Simulation summary

Within B2GP-PLYP-D3(BJ)//ωB97X-D3(BJ), the gas-phase dissociation C6H5I → Ph + I (parent molecule: iodobenzene) (remark: not checked against measurements) is found to have a bond dissociation energy at 0 K of 2.90 eV.

Within B2GP-PLYP-D3(BJ)//ωB97X-D3(BJ), the gas-phase dissociation AsCl2(SMe) → AsCl2 + SMe (remark: not checked against measurements) is found to have a bond dissociation energy at 0 K of 2.48 eV.

Within CCSD(T)//ωB97X-D3(BJ), the gas-phase dissociation SbMe2(NHMe) → SbMe(NHMe) + CH3 (remark: not checked against measurements) is found to have a bond dissociation energy at 0 K of 2.46 eV.

Within ωB97M-V//ωB97X-D3(BJ), the gas-phase dissociation TiCpMe3 → TiMe3 + Cp (remark: not checked against measurements) is found to have a bond dissociation energy at 0 K of 3.66 eV.

Within ωB97M-V//ωB97X-D3(BJ), the dissociation of gaseous SiH(NH2)2 into SiH(NH2) and NH2 (remark: not checked against measurements) is found to have a bond dissociation energy at 0 K of 2.66 eV.

Within B2GP-PLYP-D3(BJ)//ωB97X-D3(BJ), the gas-phase dissociation GeCl3(dmp) → GeCl2(dmp) + Cl (dmp: 3-dimethylaminopropyl) (remark: not checked against measurements) is found to have a bond dissociation energy at 0 K of 3.73 eV.

the gas-phase dissociation HfHCl3 → HfHCl2 + Cl was studied in r²SCAN-D4//ωB97X-D3(BJ) (remark: not checked against measurements), where its bond dissociation energy at 0 K equals 5.42 eV.

Within CCSD(T)//ωB97X-D3(BJ), the gas-phase dissociation BH2(OtBu) → BH2 + OtBu (remark: not checked against measurements) is found to have a bond dissociation energy at 0 K of 6.06 eV.

WOS → WO + S (gas phase) was studied in r²SCAN-D4//ωB97X-D3(BJ) (remark: not checked against measurements; a ground state's spin is unsure), where its bond dissociation energy at 0 K equals 5.40 eV.

the gas-phase dissociation TiF2(OH)2 → TiF(OH)2 + F was studied in r²SCAN-D4//ωB97X-D3(BJ) (remark: not checked against measurements), where its bond dissociation energy at 0 K equals 6.03 eV.

the gas-phase dissociation HfCp → Hf + Cp was studied in CCSD(T)//ωB97X-D3(BJ) (remark: not checked against measurements; spin-contaminated; an atom's spin-orbit lowering may be too small), where its bond dissociation energy at 0 K equals 4.37 eV.

CHFBr → CFBr + H (gas phase) was studied in PBE0-D3(BJ)//ωB97X-D3(BJ) (remark: not checked against measurements), where its bond dissociation energy at 0 K equals 3.39 eV.

the gas-phase dissociation ZrCl3(OSiH3) → ZrCl3 + SiH3O was studied in ωB97M-V//ωB97X-D3(BJ) (remark: not checked against measurements), where its bond dissociation energy at 0 K equals 5.65 eV.

the gas-phase dissociation Li(dmae) → Li + dmae (dmae: 2-dimethylaminoethoxo) was studied in CCSD(T)//ωB97X-D3(BJ) (remark: not checked against measurements), where its bond dissociation energy at 0 K equals 4.39 eV.

Within CCSD(T)//ωB97X-D3(BJ), Cu(NH2)(g) dissociating to Cu(g) and NH2(g) (remark: not checked against measurements) is found to have a bond dissociation energy at 0 K of 2.65 eV.

Within ωB97M-V//ωB97X-D3(BJ), SbOBr2 → SbBr2 + O (gas phase) (remark: not checked against measurements) is found to have a bond dissociation energy at 0 K of 2.89 eV.